## Ru4Si3Ge (R3, rhombohedral), uniaxial strain ∥ [1-100]: -2.4%
r2SCANh results
remark: doubtful
calculated band gap: 0.51 eV

## IrRhSi2 (P21/m, monoclinic), +1% (010) biaxial strain, out-of-plane dimension fixed
optB88-vdW results
calculated band gap: 0.00 eV

## VB3 (R-3m, rhombohedral)
LDA (VWN) results
calculated band gap: 0.00 eV

## hafnon (hafnium orthosilicate), uniaxial strain ∥ [001]: -1%
GAM results
calculated band gap: 5.26 eV
experiment: unstrained HfSiO4 (amorphous): band gap 6.0 eV

## C3H5N3O8 (Cmc21)
HSE06+D3(BJ) results
calculated band gap: 5.61 eV

## Pb3SrTa2O9 (P-3m1, trigonal)
M06-2X results
calculated band gap: 6.79 eV

## HfTiNbGa (P4mm), on the lattice of HfTiNbSn
DFT-HSE06 results
calculated band gap: 0.00 eV

## CdSc2O4 (P-42m, tetragonal)
rSCAN results
calculated band gap: 3.14 eV

## SnGe2C3Si2 (P1), +1.2% biaxial strain in the (001) plane
DFT-r2SCAN results
calculated band gap: 0.21 eV

## MnIrO4 (P2/m), +2% biaxial strain in the (100) plane, other dimensions held
DFT-r2SCAN results
remark: doubtful
calculated band gap: 0.00 eV

## Y3P2Bi (P-3m1), at 2 GPa
DFT-HSE06 results
calculated band gap: 0.00 eV

## C5H8Te3 (C2/c, monoclinic), at 4 GPa
GW (G₀W₀@r2SCAN) results
calculated band gap: 1.37 eV

## InAlSe2 (C2/c, monoclinic)
optB86b-vdW results
calculated band gap: 0.00 eV

## SiSn (P-3m1)
DFT-PBEsol results
remark: doubtful
calculated band gap: 0.17 eV

## MgCd2SnO4 (Imm2), at 20 GPa
BEEF-vdW results
calculated band gap: 0.00 eV

## Hf2Ag2ZnF14 (C2/m, monoclinic)
B1WC results
calculated band gap: 1.12 eV

## Pb2Cd3SeTe4 (Cm, monoclinic)
GLLB-SC results
calculated band gap: 2.21 eV

## CaTiAs2O8 (C2/m)
sX-LDA results
calculated band gap: 3.89 eV

## TiRh2Al5 (Cm, monoclinic), uniaxial strain ∥ [001]: -0.8%
HSE03+SOC results
calculated band gap: 0.00 eV

## TiFe4Ir (F-43m, cubic), uniaxial strain ∥ [001]: -2.4%
rVV10 results
calculated band gap: 0.00 eV

## Pt2PdSe6 (P-31m, trigonal), under +2.25% shear between [11-20] and [1-100]
rev-vdW-DF2 results
calculated band gap: 0.00 eV

## CrIr2Sn (Fm-3m, cubic)
DFT-HSE06 results
calculated band gap: 0.00 eV

## TaRuFeAl (F-43m)
DFT-HSE06 results
calculated band gap: 1.17 eV

## C6H9BrN2Se2 (C2/c), on the lattice of C6H9BrN2S2
DD-RSH-CAM results
calculated band gap: 4.86 eV

## La3HgO (Pm-3m, cubic)
DFT-HSE06 results
calculated band gap: 0.00 eV

## Sn2As3O10 (Cm), on the lattice of Sn2P3O10
DFT-HSE06 results
calculated band gap: 0.00 eV

## Mo2FePt9 (P4/mmm, tetragonal), keeping the Cr2FePt9 lattice
DFT-HSE06 results
calculated band gap: 0.00 eV

## GeSc2S4 (Cccm)
HSEsol results
calculated band gap: 1.56 eV

## β-Ga2Se3 (Cc), +1% uniaxial strain along [001]
DFT-r2SCAN results
calculated band gap: 1.59 eV
experiment: unstrained Ga2Se3 (β, Cc): band gap 1.98 eV (300 K, electrical)

## Ba4SnGe3O12 (P1), -1% biaxial strain in the (001) plane
DFT-HSE06 results
calculated band gap: 4.68 eV

## Rb3K2LiAs2 (R-3m, rhombohedral)
AM05 results
calculated band gap: 0.50 eV

## CdSc2S4 (R-3m)
LDA (VWN) results
calculated band gap: 1.77 eV
experiment: CdSc2S4 (spinel, Fd-3m): band gap 2.3 eV